Calculated properties

Within r²SCAN, Hf3V3GeSi2 (space group P-62m) is found to have a density of states N(E) averaged over approximately EF ± 0.2 eV of 0.719 states/eV per atom, a spin polarization near EF of 11.04 %, an isotropic shear modulus μ (Hill approximation) of 103.1 GPa, an isotropic Young's modulus in the Voigt–Reuss–Hill (VRH) scheme of 250.7 GPa, an elastic stiffness c11 of 273.4 GPa and an elastic stiffness c12 of 67.76 GPa.
Within r²SCAN, Nb2FeIr (space group No. 123) is found to have a density of states N(E) averaged over approximately EF ± 0.2 eV of 0.943 states/eV per atom, an average electron speed at the Fermi level of 4.194 10⁵ m/s, a spin polarization near EF of -18.74 % and a maximum atom-resolved spin moment of 2.664 μ_B.
Within HSE, DyFe3B2 (space group P6/mmm) (remark: doubtful) is found to have a density of states N(E) averaged over approximately EF ± 0.2 eV of 0.268 states/eV per atom.
Within r²SCAN, LaNiRhSn2 (space group No. 129) ((001) plane strained biaxially by -4.5%) (remark: doubtful) is found to have a density of states N(E) averaged over approximately EF ± 0.2 eV of 0.496 states/eV per atom.
SrMgAg4Sn2 (space group R-3m) was studied in OFR2, where its density of states N(E) averaged over approximately EF ± 0.2 eV equals 0.286 states/eV per atom.
CuZrP2 (space group P4/nmm) (at 3 GPa) was studied in MN12-SX, where its density of states N(E) averaged over approximately EF ± 0.2 eV equals 0.261 states/eV per atom.
CePtSi (space group No. 194) (lattice fixed to that of CeNiSi) was studied in LDA, where its density of states N(E) averaged over approximately EF ± 0.2 eV equals 1.468 states/eV per atom.
MnCo2In (space group No. 225) (lattice fixed to that of MnCo2Al) was studied in OFR2, where its density of states N(E) averaged over approximately EF ± 0.2 eV equals 0.548 states/eV per atom, its average electron speed at the Fermi level equals 2.452 10⁵ m/s, its spin polarization near EF equals 61.26 % and its maximum atom-resolved spin moment equals 2.703 μ_B.
dititanium carbide (Ti2C) (space group No. 164) was studied in vdW-DF3-opt2, where its density of states N(E) averaged over approximately EF ± 0.2 eV equals 0.786 states/eV per atom and its average electron speed at the Fermi level equals 2.442 10⁵ m/s.
Within GGA-PBEsol, Ta3W2Ni (space group No. 65) is found to have a density of states N(E) averaged over approximately EF ± 0.2 eV of 0.887 states/eV per atom.
Within r²SCAN, Y2HgAl (space group No. 123) is found to have a density of states N(E) averaged over approximately EF ± 0.2 eV of 0.495 states/eV per atom, an average electron speed at the Fermi level of 4.335 10⁵ m/s, an isotropic shear modulus μ (Hill approximation) of 35.37 GPa, an isotropic Young's modulus in the Voigt–Reuss–Hill (VRH) scheme of 90.71 GPa, an elastic stiffness c11 of 97.17 GPa and an elastic stiffness c12 of 47.78 GPa.
CuZn5 (space group No. 65) was studied in AM05, where its density of states N(E) averaged over approximately EF ± 0.2 eV equals 0.300 states/eV per atom.